First-principles data

When a single Pt-for-Si substitution 3.0 Å under the mixed Co–Si termination of CoSi(100) is calculated with rev-vdW-DF2 (remark: this method missed its lab check on pure metals), the energy change on moving the impurity to this site from an equivalent site 4.4 Å below the surface is -0.07 eV.
We ran r2SCAN on Se replacing Si at the coherent twin interface with (111) twin plane in CSi (#216) (twinned by rotation, not reflection, net charge 0) (remark: not checked against measurements; a lower structure may be missing) and found that its segregation energy at the site closest to the fault plane (negative = bound) is 0.173 eV, its ΔE_seg (most favorable site near the fault, negative = segregation favored) is -0.112 eV and its change in fault energy per 1% of sites, estimated for a dilute random solid solution is 3.1 mJ/m².
When Be substituting for Al at an intrinsic stacking fault (ISF) on (111) in Al (#225) is calculated with r2SCAN (VASP) (remark: not checked against measurements), the segregation energy at the site closest to the fault plane (negative = bound) is 0.042 eV and the ΔE_seg (most favorable site near the fault, negative = segregation favored) is -0.006 eV.
When Li replacing Cu at the coherent twin interface with (111) twin plane in Cu (#225) is calculated with RPBE on r2SCAN geometries (remark: not checked against measurements), the segregation energy at the site closest to the fault plane (negative = bound) is -0.012 eV.
When Se on W's site at the top of the slip by 1/2[11-1] on (112) in W (Im-3m) is calculated with r2SCAN (remark: not checked against measurements), the segregation energy at the site closest to the fault plane (negative = bound) is -1.782 eV.
When Ru-site Ir at the energy barrier top for 1/3[1-100] shear on (0001) in Ru (#194) is calculated with PBEsol on r2SCAN geometries (remark: not checked against measurements; the reference site may not be converged), the segregation energy at the site closest to the fault plane (negative = bound) is -0.069 eV.
We ran PBEsol on rescaled r2SCAN geometries (VASP) on N substituting for P at an intrinsic stacking fault (ISF) on (111) in GaP (#216) (net charge 0 e) (remark: not checked against measurements) and found that its segregation energy at the site closest to the fault plane (negative = bound) is 0.026 eV and its ΔE_seg (most favorable site near the fault, negative = segregation favored) is 0.008 eV.
When Co on Zn's site at the intrinsic stacking fault on (111) in ZnSe (F-43m) (charge 0) is calculated with HSE06 on r2SCAN geometries (remark: not checked against measurements), the segregation energy at the site closest to the fault plane (negative = bound) is 0.012 eV and the ΔE_seg (most favorable site near the fault, negative = segregation favored) is 0.001 eV.